DFT results

reduced-density amorphous InGaZnO4 (ρ = 5.53 g cm⁻³), O atom (bonded to 2 In and 1 Ga; 3.03 Å from the defect) at interstitial H (charge -1; as a hydroxyl; nearest metals Zn at 2.4 Å, In at 2.5 Å, In at 2.5 Å, In at 2.6 Å and Ga at 2.9 Å) by DFT (r2SCAN) (remark: not checked against measurements; a learned potential made the glass; it may ionize in a larger cell; metals trap two of the electrons, and in HSE06 such forms are almost never as stable as charge +1; without the cell's charged background, about 0.2 eV higher per unit of positive charge; with the core hole its sign may differ) => O 1s BE shift (initial state only) vs. mean O BE of the defect-free film 0.32 eV, initial-state oxygen 1s core-electron binding energy minus that of the same atom without the defect 0.14 eV